Calculated properties

| Crystal | Symmetry | Method | Quadrupole coupling size (Ta) [MHz] | Highest NQR line (Ta) [MHz] | Field gradient Vzz (P) [×10²¹ V/m²] | Field gradient's asymmetry (P) |
|---|---|---|---|---|---|---|
| monoclinic CsTa(PO4)2 | C2/m, #12 | r2SCAN meta-GGA | 467 | 92.7 | -5.50 | 0.12 |